Calculations on Hf₂TiS₆ (C2/m) with r²SCAN+rVV10 yield a Hf rms displacement from equilibrium along a, ⟨u_a²⟩^(1/2), at 298 K of 0.107 Å, a root-mean-square displacement of hafnium atoms along b at 298 K of 0.074 Å, a u_rms,∥c(Hf, 298 K) of 0.106 Å, a Ti rms displacement from equilibrium along a, ⟨u_a²⟩^(1/2), at 298 K of 0.167 Å, a root-mean-square displacement of titanium atoms along b at 298 K of 0.125 Å and a u_rms,∥c(Ti, 298 K) of 0.109 Å.